Simulation summary

- RbBr2F (space group P-6m2): r²SCAN high-frequency dielectric constant ε∞ (r2SCAN) 2.94
- BaGdPt2 (space group Pmmn, #59), H_i: r²SCAN binding energy for single-H insertion 0.48 eV, relaxation volume Ω_rel of an interstitial hydrogen atom 13.1 Å³, Δμ_tot of the cell upon incorporation of a single H atom -28.74 Bohr magnetons